{"compound": "PtScF6", "space_group": "P-1", "method": "r²SCAN and HSE06", "highest infrared-active longitudinal optical mode frequency [1/cm]": 667}
{"compound": "In3GaO6", "space_group": "R-3, rhombohedral", "method": "r²SCAN", "highest infrared-active longitudinal optical mode frequency [1/cm]": 645}
{"compound": "CuAuF6", "space_group": "R-3", "method": "r²SCAN and HSE06", "highest infrared-active longitudinal optical mode frequency [1/cm]": 589}
{"compound": "Ca3Cu2O4Cl2", "space_group": "I4/mmm, tetragonal", "method": "r²SCAN and HSE06", "highest infrared-active longitudinal optical mode frequency [1/cm]": 690}
{"compound": "BaAuSeF", "space_group": "Cmme, orthorhombic", "method": "r²SCAN", "highest infrared-active longitudinal optical mode frequency [1/cm]": 318}
{"compound": "Rb2ThSi3O9", "space_group": "P63/m, hexagonal", "method": "r²SCAN", "highest infrared-active longitudinal optical mode frequency [1/cm]": 1100}
{"compound": "Zn2MnF6", "space_group": "R3", "method": "r²SCAN+U and HSE06", "highest infrared-active longitudinal optical mode frequency [1/cm]": 502}
{"compound": "Zn2SnSiN4", "space_group": "I-4, tetragonal", "method": "r²SCAN", "highest infrared-active longitudinal optical mode frequency [1/cm]": 882}
{"compound": "stillwellite-(Ce) (CeSiBO5)", "method": "r²SCAN+U and HSE06", "highest infrared-active longitudinal optical mode frequency [1/cm]": 1146}
{"compound": "Ba6Y2Co4O15", "space_group": "P2/c, monoclinic", "method": "r²SCAN+U and PBEsol+U", "highest infrared-active longitudinal optical mode frequency [1/cm]": 733}
{"compound": "La2Ti2O7", "space_group": "Cmc21, orthorhombic", "method": "r²SCAN", "highest infrared-active longitudinal optical mode frequency [1/cm]": 832}
{"compound": "Ba2La2ZnW2O12", "space_group": "R-3", "method": "r²SCAN", "highest infrared-active longitudinal optical mode frequency [1/cm]": 842}
{"compound": "Mn2SnF8", "space_group": "C2/m", "method": "r²SCAN+U and HSE06", "highest infrared-active longitudinal optical mode frequency [1/cm]": 660}
{"compound": "Y2AgAuSe4", "space_group": "P-6m2, hexagonal", "method": "r²SCAN and r²SCAN+rVV10", "remark": "has imaginary modes", "highest infrared-active longitudinal optical mode frequency [1/cm]": 277}
{"compound": "RbBi2Br7", "space_group": "P-1, triclinic", "method": "r²SCAN and r²SCAN+rVV10", "highest infrared-active longitudinal optical mode frequency [1/cm]": 206}
{"compound": "SrMgSn(PO4)2", "space_group": "P-1, triclinic", "method": "r²SCAN", "highest infrared-active longitudinal optical mode frequency [1/cm]": 1176}
{"compound": "TlAgTe", "space_group": "Pnma", "method": "r²SCAN and r²SCAN+rVV10", "highest infrared-active longitudinal optical mode frequency [1/cm]": 135}
{"compound": "CaHfGeO5", "space_group": "C2/c, monoclinic", "method": "r²SCAN", "remark": "has imaginary modes", "highest infrared-active longitudinal optical mode frequency [1/cm]": 843}
{"compound": "SrMnN2", "space_group": "P21/c", "method": "r²SCAN+U and HSE06", "highest infrared-active longitudinal optical mode frequency [1/cm]": 711}
{"compound": "orthorhombic SrCuO2", "method": "PBEsol+U", "highest infrared-active longitudinal optical mode frequency [1/cm]": 615}
{"compound": "ferrobustamite (Ca5FeSi6O18)", "method": "r²SCAN+U and HSE06", "highest infrared-active longitudinal optical mode frequency [1/cm]": 1134}
{"compound": "LiH2AsO4", "space_group": "Pna21, orthorhombic", "method": "r²SCAN", "highest infrared-active longitudinal optical mode frequency [1/cm]": 2884}
{"compound": "AlSiP3", "space_group": "Pnma", "method": "r²SCAN", "highest infrared-active longitudinal optical mode frequency [1/cm]": 508}
{"compound": "ZnIn2SnO6", "space_group": "R3, rhombohedral", "method": "r²SCAN", "highest infrared-active longitudinal optical mode frequency [1/cm]": 651}